Crystal, Space group, System, Theory, Remark, Formation enthalpy [eV]
SnZn4Au3Ca2, "P-4m2, No. 115", "neutral calcium vacancy (VCa), 30-atom supercell, elemental reference states", BEEF-vdW, doubtful: it includes the strain energy of another functional's geometry, 2.5
NiCu2Zn3, P-3m1, "neutral Ni-on-Zn antisite (next to 5 Cu and 3 Ni), 36-atom cell, from the pure elements", r²SCAN, doubtful, 0.5
GeSiO4, "P-421m, No. 113", "neutral silicon vacancy (VSi), 24-atom supercell, elemental reference states", LDA, doubtful: it includes the strain energy of another functional's geometry, 14.9
Ag4Sc3Ge2, "P31m, No. 157", "neutral silver vacancy (VAg) (12-fold site), 27-atom supercell, elemental reference states", r2SCAN+SOC, doubtful: it includes the strain energy of another functional's geometry, 0.4
ZrCu6Ga6, C2/m, "neutral Ga vacancy (site 2 of 3), 26-atom cell, from the pure elements", MACE-MPA-0 (machine-learned potential), -, 1.2
InCu2BaS4, "I-42m, No. 121", "neutral barium vacancy (VBa), 32-atom supercell, elemental reference states", PET-OMAD-S (machine-learned potential), -, 6.0
AlGa2NiRh2Hf3, "Cm, No. 8", "neutral hafnium vacancy (VHf) (site 2 of 2), 27-atom supercell, elemental reference states", r2SCAN+SOC, doubtful: it includes the strain energy of another functional's geometry, 3.6
Cd2Mg2S3Se, "R3m, No. 160", "neutral sulfur vacancy (VS) (site 1 of 3), 32-atom supercell, elemental reference states", SevenNet-l3i5 (machine-learned potential), -, 3.7
HfZr4C5, I4/mmm, "neutral C interstitial, 50-atom cell, from the pure elements", HSE06, doubtful: it includes the strain energy of another functional's geometry, 3.9
In3Ga5Se6S2, Pm, "neutral Se vacancy (site 5 of 6), 32-atom cell, from the pure elements", optB88-vdW, doubtful: it includes the strain energy of another functional's geometry, 1.7
Ba5Ag3, Fmmm, "neutral Ba interstitial, 32-atom cell, Ba-rich", BEEF-vdW, doubtful: it includes the strain energy of another functional's geometry, 1.7
Al8Cr, "I4/mmm, No. 139", "neutral chromium-on-aluminum antisite defect (CrAl) (next to 11 Al and 1 Cr), 27-atom simulation cell, Cr-rich chemical potentials", PBEsol, doubtful, -0.4
Nb2TiGe2, "P4/mbm, No. 127", "neutral titanium vacancy (VTi), 30-atom supercell, elemental reference states", MACE-MPA-0 (machine-learned potential), -, 2.7
CoRu5Ta2, "P4/mmm, No. 123", "neutral cobalt vacancy (VCo), 32-atom supercell, elemental reference states", PBEsol, -, 2.6
Co8ZrSc3, "R3m, No. 160", "neutral cobalt vacancy (VCo) (site 2 of 4), 36-atom supercell, elemental reference states", LDA, doubtful: it includes the strain energy of another functional's geometry, 2.3
Mn2Rh9Cu, P4/mmm, "neutral Rh vacancy (site 3 of 4), 48-atom cell, from the pure elements", PBEsol, -, 2.0